Within B2GP-PLYP-D3(BJ)//ωB97X-D3(BJ), the gas-phase dissociation BiPh2 → BiPh + Ph (remark: not checked against measurements) is found to have a dissociation energy at 0 K of 2.32 eV.

Within B2GP-PLYP-D3(BJ)//ωB97X-D3(BJ), the gas-phase dissociation InMe(acac) → In(acac) + CH3 (acac: acetylacetonato) (remark: not checked against measurements) is found to have a dissociation energy at 0 K of 0.61 eV.

the gas-phase dissociation Ta(NtBu)H2 → Ta(NtBu)H + H was studied in ωB97M-V//ωB97X-D3(BJ) (remark: not checked against measurements; a ground state's spin is unsure; spin-contaminated; lacks the spin-orbit correction), where its dissociation energy at 0 K equals 3.37 eV.

Within r²SCAN-D4//ωB97X-D3(BJ), the gas-phase dissociation Zn(OH)(Me-amd) → Zn(OH) + Me-amd (Me-amd: N,N'-dimethylacetamidinato) (remark: not checked against measurements) is found to have a dissociation energy at 0 K of 3.43 eV.

the SiH3 + CF3 dissociation channel of the isolated SiH3(CF3) molecule was studied in PBE0-D3(BJ)//ωB97X-D3(BJ) (remark: not checked against measurements), where its dissociation energy at 0 K equals 3.41 eV.

Within ωB97M-V//ωB97X-D3(BJ), the gas-phase dissociation RhCp2 → RhCp + Cp (remark: not checked against measurements) is found to have a dissociation energy at 0 K of 3.68 eV.

Within r²SCAN-D4//ωB97X-D3(BJ), the gas-phase dissociation MoO2(NMe2) → MoO2 + NMe2 (remark: not checked against measurements) is found to have a dissociation energy at 0 K of 3.78 eV.

Within PBE0-D3(BJ)//ωB97X-D3(BJ), the gas-phase dissociation SeH(NHMe) → Se(NHMe) + H (remark: not checked against measurements) is found to have a dissociation energy at 0 K of 2.65 eV.